monoclinic CsLaGeS4 in #11 was studied in r²SCAN+rVV10 shifted to the HSE06 gap, where its zero-frequency electronic refractive index equals 2.19, its optical permittivity ε_opt equals 4.78, its index of refraction at 589 nm equals 2.28, its long-wavelength Δn equals 0.076, its birefringence Δn at 589 nm equals 0.096 and its Abbe coefficient equals 18.

Ag3Au2 in Immm was studied in r2SCAN, where its 44 component of the elastic stiffness tensor in Voigt notation equals 42.3 GPa, its 55 component of the elastic stiffness tensor in Voigt notation equals 16.7 GPa and its 66 component of the elastic stiffness tensor in Voigt notation equals 42.3 GPa.

Within r2SCAN, tetragonal CaHfPt in #129 is found to have a ρλ figure of merit along the worst transport axis of 48.7 ×10⁻¹⁶ Ω m².

Within r2SCAN, Pt3Ag4 in C2/m is found to have an average volume per atom of 16.3 Å3/atom.